DFT results

α′-Ga<sub>2</sub>S<sub>3</sub> (Cc, monoclinic) by PBEsol+D3 -> calculated largest eigenvalue gap in the neighborhood of the Fermi level 1.762 eV, calculated energy separation between the highest filled and lowest empty states 1.762 eV [observed: band gap = 2.8 eV]